Ac₂NOCl [I4̄m2, no. 119]; r2SCANh; calculated energy band gap: 1.9 eV
In5GaAs3PSb2 [P1], +2.4% biaxial strain in the (010) plane; r2SCAN+D3(BJ)-ATM; calculated energy band gap: 0.0 eV
Li2In [Cmcm]; HSE; calculated energy band gap: 0.0 eV
Cs₂ZrBr₃Cl₃ [P1, no. 1]; HSE; calculated energy band gap: 4.1 eV
half-Heusler TiIrAs [F4̄3m, no. 216]; GGA-PBEsol; calculated energy band gap: 0.9 eV
MgCd₃Te₂SSe [Pm, no. 6]; r2SCANh+SOC; calculated energy band gap: 1.8 eV
YAlO₃ (yttrium monoaluminate) [Pnma, no. 62]; MN15-L; calculated energy band gap: 6.6 eV
K2AlH5 [P4/mmm]; PBEsol+D3(BJ); calculated energy band gap: 2.1 eV